{"compound": "Zr8N7", "space_group": "C2/m", "method": "r2SCAN", "perceptual lightness L*": 87, "colour parameter a*": -1, "b* coordinate in CIELAB colour space": 8, "colour coordinate C* (CIELAB)": 8}
{"compound": "BaAtF", "space_group": "No. 129", "method": "r2SCAN+rVV10", "NN Ba–F separation [angstrom]": 2.68, "NN Ba–At separation [angstrom]": 3.65}
{"compound": "TlOsCl5", "space_group": "P-1", "method": "r2SCAN+rVV10 shifted to the HSE06 gap", "calculated excess of the optical onset over the energy gap [eV]": 0.28, "direct optical absorption onset E_onset at 10 μm⁻¹ [eV]": 2.29, "absorption coefficient at 589 nm from direct transitions [per μm]": 5.0, "ideal PCE at 0.5 μm absorber thickness (direct transitions only) [%]": 23.9}
{"compound": "Mg₂Rh", "space_group": "No. 63", "method": "r2SCAN", "average partial charge on magnesium by Bader partitioning [e]": 1.50, "average partial charge on rhodium by Bader partitioning [e]": -3.00}
{"compound": "Co₄Ir₅", "space_group": "No. 71", "method": "r2SCAN", "resistivity–mean free path product along the worst axis [×10⁻¹⁶ Ω m²]": 15.4}
{"compound": "Ca10(AsO4)6Se", "space_group": "P-3", "method": "HSE06", "calculated Eg^dir [eV]": 4.22, "calculated band gap with SOC [eV]": 4.10}
{"compound": "BiCuIn₄Se₈", "space_group": "No. 160", "method": "r2SCAN+rVV10", "mean energy of the filled indium 5s states measured from the Fermi level [eV]": -6.25, "number of electrons in occupied 5p states per In atom": 1.6, "number of electrons in occupied 4p states per Se atom": 4.6, "mean energy of the filled selenium 4p states measured from the Fermi level [eV]": -2.71}
{"compound": "TlBiSiS₄", "space_group": "No. 14", "method": "r2SCAN+rVV10", "NN Si–S separation [angstrom]": 2.11, "NN Bi–S separation [angstrom]": 2.78, "NN Tl–S separation [angstrom]": 3.18}